DFT results

At the SevenNet-0 (machine-learned potential) level, Co2Al5 [P63/mmc] (+1.6% biaxial strain in the (11-20) plane) shows an energy relative to the unstrained cell of 2.857 meV/atom and a mean in-plane stress, positive in tension of 2.057 GPa.

According to GGA-PBEsol, ZnMgSrF6 [P312, #149] (biaxially strained by -1% in the (0001) plane) has an energy relative to the unstrained cell of 1.068 meV/atom and a mean in-plane stress, positive in tension of -1.069 GPa.